{"formula": "LiAlF4", "sg": "#109", "xc": "DFT (r2SCAN)", "bulk modulus K [GPa]": 89}
{"formula": "Cs2Zr(PO4)2", "sg": "P-3m1", "xc": "r2SCAN+rVV10", "bulk modulus K [GPa]": 59}
{"formula": "Ba2ZnAl3Si4", "sg": "#115", "case": "spin-paired calculation", "xc": "DFT (r2SCAN)", "bulk modulus K [GPa]": 42}
{"formula": "Ta2VFe3Sb3", "sg": "#44", "xc": "r2SCAN+rVV10", "bulk modulus K [GPa]": 189}
{"formula": "In2TiTeO8", "sg": "P2", "xc": "DFT (r2SCAN)", "bulk modulus K [GPa]": 181}
{"formula": "MgGeO2(OH)2", "sg": "#43", "xc": "r2SCAN+rVV10", "bulk modulus K [GPa]": 169}
{"formula": "YScNiSi2", "sg": "#12", "xc": "DFT (r2SCAN)", "bulk modulus K [GPa]": 112}
{"formula": "RbTaN2Br6", "sg": "I-4m2", "xc": "r2SCAN+rVV10", "bulk modulus K [GPa]": 12}
{"formula": "AlSbOF4", "sg": "P21", "xc": "DFT (r2SCAN)", "bulk modulus K [GPa]": 27}
{"formula": "Cu2AsO4", "sg": "I-42m", "xc": "DFT (r2SCAN)", "bulk modulus K [GPa]": 79}
{"formula": "Ba5GeO3", "sg": "#63", "xc": "DFT (r2SCAN)", "bulk modulus K [GPa]": 43}
{"formula": "NbV2", "sg": "#227", "xc": "DFT (r2SCAN)", "bulk modulus K [GPa]": 194}
{"formula": "LaCl", "sg": "#166", "xc": "r2SCAN+rVV10", "bulk modulus K [GPa]": 24}
{"formula": "Si3B18As8S", "sg": "#150", "xc": "r2SCAN+rVV10", "bulk modulus K [GPa]": 63}
{"formula": "Ti3Fe3BeGe2", "sg": "#189", "xc": "DFT (r2SCAN)", "bulk modulus K [GPa]": 134}
{"formula": "BaIr2Si2", "sg": "#139", "xc": "DFT (r2SCAN)", "bulk modulus K [GPa]": 84}